r²SCAN predicts that tetragonal Sc2Ni9Cu in P4/mmm, #123 has a permittivity at 633 nm (ε1) of -6.9 and a permittivity at 633 nm (ε2) of 26. r²SCAN gives cubic MgFe4P12 in Im-3, #204 a permittivity at 633 nm (ε1) of 18 and a permittivity at 633 nm (ε2) of 8.6.